DFT results

[r2SCAN with semicore states] amorphous InGaZnO4 (cooled at 270 K/ps), Zn atom (bonded to 5 O at 1.91 to 2.47 Å), defect-free, quenched sample 1 (remark: such values missed their lab check; a learned potential made the glass): C_Q (e²qQ/h) of ⁶⁷Zn = 24.7 MHz